First-principles data

At the PBEsol level, Bi3AsSe2 in C2/c, no. 15 (remark: without LO-TO splitting) shows a top optical phonon of 151 cm⁻¹. At the PBEsol level, tantalum iron germanide (TaFeGe) in P-62m, no. 189 (remark: without LO-TO splitting) shows a top optical phonon of 316 cm⁻¹. According to PET-OMAD-S (machine-learned potential), BaCrO4 in I41/amd (remark: without LO-TO splitting) has a top optical phonon of 897 cm⁻¹. According to PBEsol, Sc6As5Se in C2/m, no. 12 (remark: without LO-TO splitting) has a top optical phonon of 279 cm⁻¹. According to PBEsol, ordered Cd0.6Zn0.4S0.4Se0.6 in R3m, no. 160 (remark: without LO-TO splitting) has a top optical phonon of 317 cm⁻¹. According to PET-OMat-S (machine-learned potential), the Zn-In-Ga compound ZnIn5Ga4 in C2/m, no. 12 (remark: doubtful: it relaxed to a cell whose proportions differ from the given one's by over 8%; without LO-TO splitting) has a top optical phonon of 159 cm⁻¹. According to rVV10, Al3B5N5P3 in Cm, no. 8 (remark: without LO-TO splitting) has a top optical phonon of 1286 cm⁻¹. According to PBEsol, tin selenide (Sn3Se4) in C2/m, no. 12 (remark: without LO-TO splitting) has a top optical phonon of 189 cm⁻¹. At the PBEsol level, Li2TeF6 in P-31m, no. 162 (remark: without LO-TO splitting) shows a top optical phonon of 511 cm⁻¹. According to PBEsol, the Ti-Ir compound TiIr5 in Cmmm, no. 65 (remark: without LO-TO splitting) has a top optical phonon of 267 cm⁻¹. According to PBEsol, zirconium vanadium silicide (Zr2VSi2) in P4/mbm, no. 127 (remark: without LO-TO splitting) has a top optical phonon of 450 cm⁻¹. According to PBEsol, CoPTe in P213 (remark: without LO-TO splitting) has a top optical phonon of 363 cm⁻¹. At the PBEsol level, the Y-Sc-Cu compound YScCu in I4mm, no. 107 (remark: without LO-TO splitting) shows a top optical phonon of 183 cm⁻¹. At the PET-MAD-S 1.6 (machine-learned potential) level, Pb3SSeTe in P2_1/m, no. 11 (remark: without LO-TO splitting) shows a top optical phonon of 244 cm⁻¹. At the MACE-MPA-0+D3(BJ) (machine-learned potential) level, lithium calcium cobalt hydride (LiCaCoH6) in F-43m, no. 216 (remark: without LO-TO splitting) shows a top optical phonon of 1871 cm⁻¹. According to SevenNet-0 (machine-learned potential), the Ni-Cu-Al compound NiCu4Al2 in Cm, no. 8 (remark: without LO-TO splitting) has a top optical phonon of 345 cm⁻¹. According to PBEsol, Sc2GeTe in P63/mmc (remark: without LO-TO splitting) has a top optical phonon of 265 cm⁻¹. According to PBEsol, the Ta-Al compound Ta3Al2 in P4/mbm, no. 127 (remark: without LO-TO splitting) has a top optical phonon of 490 cm⁻¹. At the PET-MAD-S 1.6 (machine-learned potential) level, In6P2As3Sb in P2/m, no. 10 (remark: without LO-TO splitting) shows a top optical phonon of 201 cm⁻¹. According to PBEsol, the Hf-Zn-In compound Hf2ZnIn in P4/mmm, no. 123 (remark: without LO-TO splitting) has a top optical phonon of 190 cm⁻¹. At the PBEsol level, the Sc-Ru-Ir compound Sc3Ru2Ir in P4/mmm, no. 123 (remark: without LO-TO splitting) shows a top optical phonon of 309 cm⁻¹. According to EAM (force field), the Fe-Pt-Pd compound Fe9PtPd2 in P-3m1, no. 164 (remark: without LO-TO splitting) has a top optical phonon of 259 cm⁻¹. According to PBEsol, the V-Mo-Fe compound V5MoFe4 in P4/mmm, no. 123 (remark: without LO-TO splitting) has a top optical phonon of 329 cm⁻¹. According to PET-OMat-S (machine-learned potential), Ti5CuAl4 in P4/mmm (remark: without LO-TO splitting) has a top optical phonon of 298 cm⁻¹. At the PET-OMAD-S+D3(BJ) (machine-learned potential) level, ZnCu2SiS3Te in Cm, no. 8 (remark: without LO-TO splitting) shows a top optical phonon of 495 cm⁻¹. According to MACE-MPA-0 (machine-learned potential), the Ti-Co-Al compound Ti5Co4Al in P4/mmm, no. 123 (remark: without LO-TO splitting) has a top optical phonon of 317 cm⁻¹. According to PBEsol, BaTeSe2 in C2/c, no. 15 (remark: without LO-TO splitting) has a top optical phonon of 197 cm⁻¹. According to r2SCAN, LaInZnTe3 in P21/m (remark: without LO-TO splitting) has a top optical phonon of 179 cm⁻¹. At the MEAM (force field) level, Co2Cu5 in Immm (remark: without LO-TO splitting) shows a top optical phonon of 248 cm⁻¹. According to PBEsol, the Ir-Co-Pt compound Ir2CoPt in P4mm, no. 99 (remark: without LO-TO splitting) has a top optical phonon of 253 cm⁻¹. According to MACE-MPA-0 (machine-learned potential), the Hf-Au-Ag compound HfAuAg in P4/mmm, no. 123 (remark: without LO-TO splitting) has a top optical phonon of 159 cm⁻¹. At the PET-OMat-S (machine-learned potential) level, palladium indium arsenide (Pd3In2As) in Cmc2_1, no. 36 (remark: without LO-TO splitting) shows a top optical phonon of 228 cm⁻¹.